Computed values

r²SCAN+rVV10 gives an unsupported (110) nanosheet of 10 cation layers taken from cubic rock-salt ZnO (Fm-3m) (pristine surface) (remark: not checked against measurements) a ⟨d_M–O⟩ for surface μ_4-O of 2.08 Å and an average Bader charge on surface O atoms bonded to 4 cations of -1.23 e.
r²SCAN+rVV10 gives an isolated slab with 6 metal-atom layers built from bulk ferroelectric Pca21 HfO2 in the (001) orientation ([001] polar axis, chlorine replacing oxygen 2 for 1, 1 O replaced per 26 Å² on each face, face polarity from the unrelaxed cut) (remark: not checked against measurements; the film left that phase as it relaxed, and what it became depends on the search) a mean bond length of oxygen with 4 cation neighbours on the negatively polarised face of 2.18 Å and a mean Bader charge on O atoms coordinated to 4 cations on the negatively poled surface of -1.36 e.
r²SCAN+rVV10 predicts that a free-standing (010) film of 6 cation layers cut from monoclinic (P21/c) Hf0.5Zr0.5O2 (Hf and Zr in alternate planes, with 2 × (O replaced by NH) on each face per 27 Å² cell) (remark: not checked against measurements) has a ⟨d_M–O⟩ for surface μ_4-O of 2.24 Å and an average Bader charge on surface O atoms bonded to 4 cations of -1.38 e.
r²SCAN+rVV10 predicts that a free-standing (11-20) film of 6 cation layers cut from α (corundum, R-3c) Al2O3 (indexed on a 4.8 × 4.8 × 13.0 Å cell, with 1 NH3 taken up on each face per 36 Å² cell) (remark: not checked against measurements) has a ⟨d_M–O⟩ for surface μ_4-O of 1.96 Å and an average Bader charge on surface O atoms bonded to 4 cations of -1.68 e.
r²SCAN+rVV10 predicts that a t-ZrO2 (101) slab in vacuum (P42/nmc, 5 cation layers) (reference cell for hkl: 3.6 × 3.6 × 5.2 Å, adsorbate loading per face: 1 NH3 per 45 Å²) (remark: not checked against measurements) has a ⟨d_M–O⟩ for surface μ_4-O of 2.23 Å and an average Bader charge on surface O atoms bonded to 4 cations of -1.34 e.
r²SCAN+rVV10 predicts that a free-standing (110) film of 10 cation layers cut from rock salt (Fm-3m) MgO (at +2% biaxial strain, bare) (remark: not checked against measurements) has a ⟨d_M–O⟩ for surface μ_4-O of 2.08 Å and an average Bader charge on surface O atoms bonded to 4 cations of -1.64 e.
r²SCAN+rVV10 predicts that a free-standing (01-11) film of 6 cation layers cut from hexagonal (P-3m1) La2O3 (indexed on a 3.9 × 3.9 × 6.1 Å cell, 2×1 cell, with 3 × (O replaced by NH) on each face per 55 Å² cell) (remark: not checked against measurements) has a ⟨d_M–O⟩ for surface μ_4-O of 2.35 Å and an average Bader charge on surface O atoms bonded to 4 cations of -1.35 e.